As$_2$InPd$_7$Sb$_2$ (space group C2/m), (100) surface, film thickness 8.1 Å by PBEsol => work function 4.6 eV
LaN$_2$ (lanthanum nitride) (space group I4/mmm) by rMS-RPBEl => electronic DOS in a window of about ±0.4 eV centered on the Fermi energy 0.572 states/eV per atom
cubic Mg$_2$Si by HSE06 => theoretical max. energy gap near E$_F$ 0.597 eV, theoretical HOMO-LUMO energy gap ΔE$_{HL}$ 0.597 eV; vs experiment: band gap = 0.77 eV (antifluorite, 0 K, indirect)
Cd$_3$HgSe$_2$Te$_2$ (space group Pm), neutral Te-site vacancy (next to 3 Cd and 1 Hg), 32-atom host supercell, chemical potentials taken from the elemental phases by r²SCAN+D4 (remark: doubtful: it includes the strain energy of another functional's geometry) => energy of formation 1.8 eV
V-Fe-Sn-Pb compound VFe$_2$Sn$_2$Pb (space group Cmmm) by GAM (remark: doubtful: it includes the strain energy of another functional's geometry) => heat of formation 0.3 eV/atom
Ti$_4$Mo$_2$Si$_5$ (titanium molybdenum silicide) (space group C2/c), Ge atom occupying a Si lattice site (next to 4 Mo, 3 Si and 3 Ti), 1-in-20 replacement by PBEsol => electronic DOS in a window of about ±0.4 eV centered on the Fermi energy 0.511 states/eV per atom
Mg2Nb2O7 (space group C2/m), (110) surface, 15.5 Å film by HSEsol => theoretical direct band gap 4.699 eV
BeZnTe$_2$ (beryllium zinc telluride) (space group Pna2$_1$) by HSE12 => theoretical electronic band gap 3.0 eV